DFT results

At the PBE0 level, thortveitite-type manganese pyrophosphate shows a calculated E_g of 6.15 eV.
According to PBE+D3, Y-211 (Y211) has a calculated E_g of 0.87 eV.
According to LAK, Cd2SnO4 in Pbam (on the r2SCAN structure) has a calculated E_g of 1.40 eV.
At the PBE0 level, willemite-type zinc germanate (based on the r2SCAN crystal structure) shows a calculated E_g of 4.79 eV. When Zn2GeO4 (R-3) is measured, the band gap is 4.9 eV (300 K).
According to rVV10, Nb₂CuTl₃Se₁₂ in No. 14 has a calculated E_g of 0.89 eV.
According to r²SCAN0, chalcopyrite silver aluminum selenide has a calculated E_g of 3.37 eV. Measurements on it find a band gap of 2.55 eV (chalcopyrite).
At the G0W0@HSE06 level, Sn₃HgCs₂Se₈ in No. 19 (structure from r2SCAN with the rVV10 vdW correction) shows a calculated E_g of 2.43 eV. Measurements on Sn3HgCs2Se8 (P212121) find a band gap of 1.96 eV (orthorhombic).
At the BLYP level, Cs3Nb2AsSe11 in Cc shows a calculated E_g of 1.19 eV.